DFT results

| Formula | Space group | Theory | Volume per atom [Å3/atom] |
|---|---|---|---|
| monoclinic Na₂FeOsO₆ (sodium iron osmium oxide) | P2₁/c | r²SCAN+U | 10.8 |